First-principles data

According to vdW-DF-cx, K2CuIrH6 (P-3m1) (+1% biaxial strain in the (0001) plane) has a lowest optical phonon at the zone centre (negative if imaginary) of -35.34 cm⁻¹.
According to DFT (LDA), alpha-Bi (+1.5% uniaxial strain along [1-100]) has a lowest optical phonon at the zone centre (negative if imaginary) of 50.68 cm⁻¹.
At the hybrid DFT (HSE06) level, Zr4CoPd (P4/mmm) shows a lowest optical phonon at the zone centre (negative if imaginary) of 80.60 cm⁻¹.
At the DFT-PBEsol level, TiGeO4 (I-4m2) (-2.4% biaxial strain in the (001) plane) shows a lowest optical phonon at the zone centre (negative if imaginary) of 190.4 cm⁻¹, a mean lattice thermal conductivity at 300 K of 16.66 W/(m K) and a lattice thermal conductivity along the c axis at 300 K of 10.49 W/(m K).
According to PET-OMAD-S (machine-learned potential), LaTa2Ru3 (P4/mmm) has a lowest optical phonon at the zone centre (negative if imaginary) of 52.38 cm⁻¹.
According to DFT-PBEsol, CsLiCdSe2 (I-4m2) has a lowest optical phonon at the zone centre (negative if imaginary) of 49.92 cm⁻¹, a mean electronic relative permittivity of 5.373 and a long-wavelength refractive index (mean over directions) of 2.318.
According to DFT-PBEsol, RhCo5 (P4/mmm) (on the lattice of RhCu5) has a lowest optical phonon at the zone centre (negative if imaginary) of 96.06 cm⁻¹.
At the DFT-PBEsol level, Hf3In (Pm-3n) (at 6 GPa) shows a lowest optical phonon at the zone centre (negative if imaginary) of 84.45 cm⁻¹.
According to DFT (r2SCAN), InGaAl3Sb5 (Imm2) has a lowest optical phonon at the zone centre (negative if imaginary) of 41.60 cm⁻¹.
At the DFT (r2SCAN) level, Nb3Te4 (P6_3/m) shows a lowest optical phonon at the zone centre (negative if imaginary) of 52.18 cm⁻¹.
At the PET-OMat-S (machine-learned potential) level, Pd2CuAl (I4/mmm) shows a lowest optical phonon at the zone centre (negative if imaginary) of 112.4 cm⁻¹.
At the hybrid DFT (HSE06) level, SrTiPt2Ga (I-4m2) (-1.5% biaxial strain in the (001) plane) shows a lowest optical phonon at the zone centre (negative if imaginary) of 92.74 cm⁻¹.
At the DFT-PBEsol level, HfZrNiS4 (Cm) (+2% biaxial strain in the (001) plane) shows a lowest optical phonon at the zone centre (negative if imaginary) of 98.60 cm⁻¹.
According to HISS, CaAu2P (Cm) has a lowest optical phonon at the zone centre (negative if imaginary) of 53.37 cm⁻¹.
At the PET-OMat-S (machine-learned potential) level, PbAl2S4 (I422) shows a lowest optical phonon at the zone centre (negative if imaginary) of -42.25 cm⁻¹.
At the GAM level, LiHg2TlTe2Se2 (C2) shows a lowest optical phonon at the zone centre (negative if imaginary) of 21.18 cm⁻¹.
At the hybrid DFT (HSE06) level, ScPd2Ga2 (P-3m1) shows a lowest optical phonon at the zone centre (negative if imaginary) of 101.2 cm⁻¹.
According to DFT (r2SCAN), Mg2ZnCdTe4 (Pm) (+1.2% biaxial strain in the (001) plane) has a lowest optical phonon at the zone centre (negative if imaginary) of 35.77 cm⁻¹, a mean electronic relative permittivity of 6.125 and a long-wavelength refractive index (mean over directions) of 2.475.
At the DFT-PBEsol level, PdAuZn (I4mm) (+1.5% biaxial strain in the (001) plane) shows a lowest optical phonon at the zone centre (negative if imaginary) of 102.0 cm⁻¹.
According to DFT (r2SCAN), In6GaP3As4 (R3m) has a lowest optical phonon at the zone centre (negative if imaginary) of 28.23 cm⁻¹.
At the DFT-PBEsol level, KLiCdS2 (P3m1) shows a lowest optical phonon at the zone centre (negative if imaginary) of 79.67 cm⁻¹, a mean electronic relative permittivity of 4.638 and a long-wavelength refractive index (mean over directions) of 2.154.
According to hybrid DFT (HSE06), Ti2Ru3Al (P4/mmm) has a lowest optical phonon at the zone centre (negative if imaginary) of 122.3 cm⁻¹.
According to DFT (r2SCAN), Nb2C (P-3m1) (+1.6% biaxial strain in the (10-10) plane) has a lowest optical phonon at the zone centre (negative if imaginary) of 148.6 cm⁻¹.
At the DFT-PBEsol level, BaYCuS3 (Cmcm) shows a lowest optical phonon at the zone centre (negative if imaginary) of 61.53 cm⁻¹.